DFT results

We ran PBEsol on Hf3BeB5(11-21) (space group P-62m, No. 189) and found that its surface energy σ is 3.26 J m-2.